Computed values

Calculations on the 121Sb Mössbauer parameters of Rb₈Sb₂S (Immm) with r²SCAN+rVV10 yield a δ(Sb) relative to InSb of 1.03 mm/s, a quadrupolar coupling constant at the Sb nucleus of 2.62 mm/s, an EFG Vzz (Sb) of -5.98 ×10²¹ V/m² and a η of the EFG at Sb of 0.53. Calculations on the 121Sb Mössbauer parameters of SbSe₂ (P3̄m1) with r²SCAN+rVV10 yield a δ(Sb) relative to InSb of -3.83 mm/s, a quadrupolar coupling constant at the Sb nucleus of -0.99 mm/s, an EFG Vzz (Sb) of 2.25 ×10²¹ V/m² and a η of the EFG at Sb of 0.00. Calculations on the 121Sb Mössbauer parameters of La₇Sb (Fm3̄m) with DFT-r2SCAN yield a δ(Sb) relative to InSb of 1.39 mm/s and a quadrupolar coupling constant at the Sb nucleus of 0.00 mm/s. Calculations on the 121Sb Mössbauer parameters of SrCa₈Sb₆ (R3̄) with r²SCAN+rVV10 yield a δ(Sb) relative to InSb of 1.49 mm/s, a quadrupolar coupling constant at the Sb nucleus of 1.17 mm/s, an EFG Vzz (Sb) of -2.66 ×10²¹ V/m² and a η of the EFG at Sb of 0.85.